Calculated properties

monoclinic Y4PtPS2 in P2/m, monoclinic by r2SCAN -> N(E_F) including spin-orbit coupling 0.52 per eV per atom, cohesive energy per atom with spin-orbit coupling (SOC) 5.73 eV per atom